Crystal  Case  Functional  Remark  Result
4H-SiC(0001), with one OH on each top Si atom  ordered monolayer of the silanetriol C12H12O3Si (O-H* + R-Si(OH)3 → O-Si(OH)2R* + H2O, R = biphenyl-4-yl), 4.07 molecules/nm², 2 per cell  rev-vdW-DF2  not checked against measurements; on the hexagonally stacked one of this polytype's two terraces; the silanes aren't cross-linked  energy change per molecule on reaction of the gas with the uncoated surface (negative if energy is released) -0.73 eV; ΔE_rxn per unit area (vs uncoated surface + gas, negative if exothermic) -3.0 eV/nm²
bare rutile TiO2(110)  ordered monolayer of the amine C18H39N (R-NH2 → RNH2*, R = octadecyl), 3.49 molecules per nm², 2 per cell  optB88-vdW on rev-vdW-DF2 geometries  not checked against measurements; sensitive to the slab's thickness  energy change per molecule on reaction of the gas with the uncoated surface (negative if energy is released) -3.35 eV
clean Al(111)  ordered monolayer of the phosphonic acid C11H25O4P (R-PO(OH)2 → RPO3H* + ½ H2, R = 11-hydroxyundecyl), 4.84 molecules/nm², 1 per cell  r²SCAN+rVV10 on rev-vdW-DF2 geometries  not checked against measurements; a thicker slab binds a little more weakly  energy change per molecule on reaction of the gas with the uncoated surface (negative if energy is released) -3.41 eV